Simulation summary

Crystal	Case	Theory	High-energy cut-off of the phonon spectrum [meV]
chalcopyrite ZnSiAs2	p-type carriers	PBEsol on HSE06 bands with spin–orbit coupling	51